Formula, Case, Method, E_vac − E_CBM [eV]
gallium phosphide GaP, "thin (110)-oriented layer, around 10 angstroms thick, outermost phosphorus swapped out for arsenic", HSE06@PBE, 4.00